Calculated properties

compound  space group  method  average net Bader charge per Sr atom [e]  average net Bader charge per Bi atom [e]  average net Bader charge per Ga atom [e]  average net Bader charge per O atom [e]
monoclinic Sr₂BiGaO₆  P2₁/c  r²SCAN  1.63  2.57  2.02  -1.31